{"compound": "hexagonal Cd1 S2 Sn1", "space_group": "No. 186", "method": "rVV10", "volume [Å3/atom]": 27.2}
{"compound": "tetragonal Al7 Au1 Ca2", "space_group": "No. 99", "method": "DFT-HSE06", "calculated energy band gap [eV]": 0.00}
{"compound": "monoclinic Ag3 Cd1 Pt6", "space_group": "No. 6", "system": "+0.75% biaxial strain in the (010) plane", "method": "DFT-r2SCAN", "remark": "without LO-TO splitting", "highest optical phonon frequency at Γ [cm⁻¹]": 202}
{"compound": "hexagonal zinc telluride", "space_group": "No. 181", "system": "-2.4% uniaxial strain along [1-100], other dimensions held", "method": "DFT-HSE06", "calculated energy band gap [eV]": 1.51, "experimental value": "unstrained ZnTe (sphalerite, F-43m): band gap 2.2 eV"}
{"compound": "monoclinic As1 Sb5 Sr2", "space_group": "No. 8", "method": "HISS", "calculated energy band gap [eV]": 0.52}
{"compound": "trigonal Hg1 Pb5 Se3 Te3", "space_group": "No. 156", "method": "GFN1-xTB (tight binding)", "remark": "without LO-TO splitting", "highest optical phonon frequency at Γ [cm⁻¹]": 191}
{"compound": "triclinic Mg1 S1 Se1 Te1 Zn2", "space_group": "No. 1", "method": "DFT (LDA)", "CBM effective mass [m_0]": 0.13}
{"compound": "Mg2Hg3Te5", "space_group": "I-4m2", "method": "SevenNet-l3i5 (machine-learned potential)", "min. optical phonon freq. at Γ (imag. as negative) [cm⁻¹]": 19.30}
{"compound": "trigonal C3 Si2 Ta1", "space_group": "No. 156", "system": "-1% uniaxial strain along [0001]", "method": "MACE-MPA-0 (machine-learned potential)", "remark": "without LO-TO splitting", "highest optical phonon frequency at Γ [cm⁻¹]": 733}
{"compound": "orthorhombic Ag2 Ba1 O4 Sn1", "space_group": "No. 23", "method": "SevenNet-0 (machine-learned potential)", "bulk modulus B [GPa]": 57}
{"compound": "HfS", "space_group": "I41md", "method": "DFT-r2SCAN", "min. optical phonon freq. at Γ (imag. as negative) [cm⁻¹]": 124.2}
{"compound": "monoclinic Cl6 F2 H1 La3", "space_group": "No. 8", "method": "vdW-DF2", "excess enthalpy over a mechanical mixture of R3m LaHCl2 and R3m LaFCl2 [meV per atom]": -0.178}